First-principles data

With transition-state theory with Eckart tunneling on ωB97M-V//ωB97X-D3(BJ), we obtain for the gas-phase oxidative addition Ru(chd)(CO)2 + H2O → RuH(chd)(OH)(CO)2 (chd: 1,3-cyclohexadiene) (remark: this method missed its lab check on rates; part of the path wasn't followed, so the barrier may be higher; may be far slower at low pressure) a log10(k_∞/cm³ molecule⁻¹ s⁻¹) at 100 °C of -27.4, a log10(k_∞/cm³ molecule⁻¹ s⁻¹) at 200 °C of -24.6, a log10(k_∞/cm³ molecule⁻¹ s⁻¹) at 300 °C of -22.6 and a log10(k_∞/cm³ molecule⁻¹ s⁻¹) at 400 °C of -21.2.